We ran r²SCAN on RuRhZnSn (space group F-43m) and found that its ΔH_f is -0.33 eV atom⁻¹.

When ordered K0.75Rb0.25Br (space group Cmmm) is calculated with GGA-PBEsol, the ΔH_f is -1.85 eV atom⁻¹.

When ordered Hf0.75Zr0.25C (space group P-6m2) is calculated with GGA-PBEsol, the ΔH_f is -0.81 eV atom⁻¹.

We ran GGA-PBEsol on Al3Cu2RhZr3 (space group P-62m) and found that its ΔH_f is -0.60 eV atom⁻¹.

When BiCaTe3 (space group C2/m) is calculated with PET-OMAD-S (machine-learned potential) (remark: doubtful: it relaxed to a cell whose proportions differ from the given one's by over 8%), the ΔH_f is -0.60 eV atom⁻¹.

When Bi4Sr4RbK3 (space group I4mm) is calculated with MACE-MPA-0 (machine-learned potential), the ΔH_f is -0.65 eV atom⁻¹.

We ran PET-MAD-S 1.6 (machine-learned potential) on K2MgGeSe4 (space group I-42m) and found that its ΔH_f is -1.15 eV atom⁻¹.

We ran r²SCAN on Nb3N2 (space group R-3c) and found that its ΔH_f is -1.14 eV atom⁻¹.

We ran r²SCAN on Rh2Ta5 (space group I4/mmm) and found that its ΔH_f is -0.26 eV atom⁻¹.

We ran GGA-PBEsol on Ba4SSe3 (space group Pmmm) and found that its ΔH_f is -2.09 eV atom⁻¹.

We ran MACE-MPA-0 (machine-learned potential) on BaPdSiGe2 (space group I4mm) and found that its ΔH_f is -0.53 eV atom⁻¹.

When Al2GaInP3As (space group Cm) is calculated with PET-OMat-S (machine-learned potential), the ΔH_f is -0.44 eV atom⁻¹.